bare iridium (111) substrate, band of the skeletal bend at CH bonded to two C and Ir (mixed with the symmetric Ir-C stretch of CH bonded to two C and Ir; the 4th highest in wavenumber of 4 such; 2 modes per cell) at the reacting site after the step RuCp2 → Ru(C5H5)* + C5H5*, 1.0 nm² supercell by r2SCAN+rVV10 (remark: such values missed their lab check in r2SCAN+rVV10; the product may have lower forms) => position of the band's lowest-lying mode in the harmonic approximation 414 cm⁻¹, harmonic wavenumber of the highest mode in the band 436 cm⁻¹
diamond-cubic Ge (space group Fd-3m), Ta on Ge's site, charge +1, Ta relaxed off the site, like an interstitial beside a vacancy by HSE (remark: from a small supercell, whose images affect the defect strongly) => shortest Ta–Ge distance among the neighbors of Ta and of its initial site 2.54 Å, Ta–Ge bond-stretching force constant (closest Ge atom among the neighbours of Ta and of its original site) 8.5 eV/Å², length of each of the 2nd through 3rd shortest Ta–Ge contacts, counting neighbors of Ta and of its unrelaxed position 2.61 Å, Ta–Ge bond-stretching force constant k (2nd–3rd closest Ge among the neighbours of Ta and of its original site) 6.0 eV/Å², Ta–Ge distance (4th nearest Ge among the neighbors of Ta and of its original site) 2.64 Å, radial force constant for the 4th shortest Ta–Ge contact (counting Ge atoms neighbouring Ta or its unrelaxed site) 6.1 eV/Å²
TaN (space group P-62m), interstitial ruthenium diffusion by HSE06 on r2SCAN geometries (remark: not checked against measurements; a hybrid on so coarse a k-mesh is unreliable in a metal) => Em along [001] 2.68 eV
hydroxylated (0001) surface of wurtzite ZnO with 5.6 bridging OH groups per nm², band of the symmetric Mo-O stretch of O bonded to Mo and Zn (one mode per cell) at the reacting site after the step O-H* + MoO2Cl2 → O-MoO2Cl* + HCl, 1.1 nm² supercell by rev-vdW-DF2 (remark: such values missed their lab check in r2SCAN+rVV10; the slab has an unscreened polarization field; the product may have lower forms) => harm. freq. 819 cm⁻¹
compacted amorphous SiO2, reaction Si-O + NH3 → Si-NH2 + H-O of one molecule with one Si-O bond, molecule alongside, prior to cleavage of one 1.64 Å bond chosen for its low-lying saddle point, between the attacked Si (bonded to 4 O) and the leaving O (bonded to 2 Si, angle at O 122°) by r2SCAN+rVV10 (remark: the glass is a bond-switching model) => internuclear distance r between the attacked silicon and the leaving oxygen 1.69 Å, distance of the molecule's nitrogen atom from the attacked silicon atom 2.05 Å, distance between the N of the molecule and the transferred H 1.02 Å, d(O_leaving–H_transferred) 2.36 Å
wurtzite Zn0.67Mg0.33O with Na on 8.33% of the cation sites and compensating vacancies on 4.17% of the O sites, stress-free, one quasi-random Zn28Mg16Na4O46 cell by GGA-PBEsol (remark: not checked against measurements) => kt² 14.7 %
monoclinic ZrO2, V(O)–Mg(Zr) complex, charge +1, spin 1/2, on the O site with 3 Zr at a mean 2.09 Å, about C1 symmetry, nucleus: Zr with 7 O at 2.09 to 2.34 Å, 3.9 Å from the atom with the most spin by DD-PBE0 on HSE06 geometries (remark: this charge is never the stable one) => N↑ − N↓ in the atom's Voronoi cell -0.002 electrons
a free-standing (100) film of 6 cation layers cut from cubic (fluorite, Fm-3m) CeO2, with 1 × (O replaced by 2 F) on each face per 29 Å² cell by PBEsol on r2SCAN+rVV10 geometries (remark: not checked against measurements) => surface energy γ (mean of both faces, relative to the crystal and free HF and H2O at 0 K) 0.3 J m⁻², energy relative to the bulk cubic (fluorite, Fm-3m) phase and free HF and H2O at 0 K 83.3 meV per cation, substitution energy per O replaced with 2 F, relative to the clean slab, with HF as reactant and H2O as by-product (negative if exothermic) -2.512 eV, magnitude of the vacuum-level offset between the two faces 0.01 eV
Si(NH2)2(OH)-NHSiH3 + H2O reaction in aqueous solution (Si–N cleavage, silicon nitride cluster model), associative reaction in pure water with 2 more waters included explicitly by r2SCAN-D4/SMD//B3LYP-D4 (remark: this method missed its lab check; ωB97M-V's Si-N barriers are far below those from measured etch rates) => Gibbs free energy barrier at 25 °C (largest rise from the reactants or any preceding minimum) 44.2 kJ mol⁻¹, decadic logarithm of the Eyring–Polanyi rate per bond in s⁻¹ at 25 °C in neat water 5.1
single adsorbed nickel atom on (111)-oriented platinum strained 1.5% in biaxial tension by GGA-PBEsol (remark: the same calculation in r2SCAN+rVV10 missed its lab check on metal adatoms) => Eb of the adatom relative to the free atom (negative = bound) -4.491 eV
cubic BAs, Be(B)–As(B) complex, charge +1, atom: B with 4 As at 2.05 to 2.07 Å, 3.5 Å from the defect by PBEsol ΔSCF on r2SCAN geometries (remark: such values missed their lab check, which had only other elements; one k-point can split like atoms by about 0.3 eV) => ΔBE(B 1s) vs. defect-free bulk 0.55 eV
non-crystalline In–Ga–Zn oxide with [In]:[Ga]:[Zn] = 2:1:3, O atom (bonded to 3 In and 1 Zn at 1.90 to 2.28 Å), undefected host, quenched structure no. 3 by r2SCAN with semicore states (remark: such values missed their lab check; a learned potential made the glass) => C_Q(¹⁷O) 1.52 MHz
F⁻ cleavage of Si-C in SiF3-CH2F(aq), a cluster model of a low-κ film as made or after plasma, extra explicit waters: 3, etchant: 1 M, mechanism: associative, path: alternative to the lowest found by r2SCAN-D4/SMD//B3LYP-D4 (remark: this method missed its lab check; rough, as a constrained structure stands in for a saddle) => Gibbs free energy barrier at 25 °C (largest rise from the reactants or any preceding minimum) 112.8 kJ mol⁻¹
non-crystalline In–Ga–Zn oxide with [In]:[Ga]:[Zn] = 10:1:1, O atom (bonded to 4 In at 2.07 to 2.27 Å), undefected host, quenched structure no. 7 by LAK on r2SCAN geometries (remark: such values missed their lab check; a learned potential made the glass) => C_Q(¹⁷O) 2.02 MHz
bond scission of adsorbed CH3CHCH2 that gives CH3CHCH* and H* on rhodium (100) by rev-vdW-DF2 => C-H bond length in the transition state (breaking bond) 1.56 Å, magnitude of the imaginary frequency at the transition state in the rigid-slab approximation 855 cm⁻¹, net QTAIM charge on the adsorbate in the transition state -0.20 e, zero-point energy contribution to the forward activation barrier -0.16 eV
protolytic elimination of HCl from MoCl3I + HI to form MoCl2I2 in the gas phase by PW6B95-D3(BJ)//ωB97X-D3(BJ) (remark: the same calculation in ωB97M-V missed its lab check on activation energies; part of the path wasn't followed, so the barrier may be higher) => activation enthalpy ΔH‡ at 298 K for the triplet pathway from isolated reactants 39.8 kJ mol⁻¹